Calculated properties

Formula & Space group & System & Method & Result \\
\hline
Au$_{3}$Si$_{4}$P$_{4}$H & P3m1 & - & r2SCAN meta-GGA & calculated bandgap energy 0.00 eV \\
Lu$_{2}$CrTh$_{3}$O$_{12}$ & P-42m & - & r2SCAN meta-GGA & bulk modulus 172 GPa \\
Ni4Nb2O9 & Pbcn & gap: HSE06, wavelength: 193, period: 100, width: 30, height: 150 & r2SCAN+U with the gap of HSE06, with independent particles & film n at 193 nm 2.42; imaginary refractive index k of the film at 193 nm 1.15 \\
Ni$_{4}$GeSi$_{3}$ & Pm & - & phonons alone in PBEsol, at 300 K & electronic mean free path ℓ at room temperature 14.4 nm \\